monoclinic Li₁₀PbSi₂O₁₀ [C2/m]; DD-r²SCANH with spin-orbit coupling; difference between the lowest direct and fundamental band gaps (E_dir − Eg) in DD-r2SCANH: 0.00 eV